First-principles data

compound	space group	system	theory	remark	result
BiSbSe3	P21/m	-	PET-OMAD-S (machine-learned potential)	-	lowest zone-center optical phonon frequency (negative if imaginary) 35.47 cm-1
Ta2AgCu5	P4/mmm	-	DFT-PBEsol	-	lowest zone-center optical phonon frequency (negative if imaginary) -29.60 cm-1
MgS	P42/mnm	-	DFT-r2SCAN	-	lowest zone-center optical phonon frequency (negative if imaginary) 45.92 cm-1
Ga2B3P5	Imm2	-	DFT-PBEsol	-	lowest zone-center optical phonon frequency (negative if imaginary) 82.90 cm-1
NiSnF6	R-3	ε_[0001] = -2%, uniaxial	DFT-HSE06	-	lowest zone-center optical phonon frequency (negative if imaginary) 93.94 cm-1
RbScIn2I6	R3	with the lattice vectors of RbYIn2I6	DFT-r2SCAN	-	lowest zone-center optical phonon frequency (negative if imaginary) 23.80 cm-1; average electronic part of the relative permittivity 4.190; directionally averaged long-wavelength refractive index 2.047
Cu3O	P6322	-	DFT-PBEsol	-	lowest zone-center optical phonon frequency (negative if imaginary) 63.83 cm-1
LuPd4In	F-43m	-	DFT-HSE06	-	lowest zone-center optical phonon frequency (negative if imaginary) -68.54 cm-1
HfTiSe2Te2	P3m1	-	r2SCAN+rVV10	-	lowest zone-center optical phonon frequency (negative if imaginary) 22.12 cm-1
Co2Zn2Ge	P-3m1	-	DFT-PBEsol	-	lowest zone-center optical phonon frequency (negative if imaginary) 119.1 cm-1; phonon resistivity ρ_ph perpendicular to c at room temperature 11.66 μΩ cm; c-axis resistivity due to electron-phonon scattering at room temperature 27.31 μΩ cm; electron-phonon coupling constant λ 0.216; mean free path l_e of conduction electrons at room temperature 8.619 nm
GaGeSb	R-3m	-	PET-OMAD-S (machine-learned potential)	metallic, and in good metals electrons carry most of the heat; the lattice part leaves out scattering by electrons, so may be too high	lowest zone-center optical phonon frequency (negative if imaginary) 34.02 cm-1; average lattice thermal conductivity at room temperature 12.62 W m-1 K-1; 300 K lattice thermal conductivity (LTC) transverse to the c axis 12.72 W m-1 K-1; c-axis component of the lattice thermal conductivity tensor at room temperature 12.41 W m-1 K-1; Tr(κ_L)/3 at room temperature with zero isotopic mass variance 12.94 W m-1 K-1
TaWB	Cmcm	-	DFT-HSE06	-	lowest zone-center optical phonon frequency (negative if imaginary) 131.5 cm-1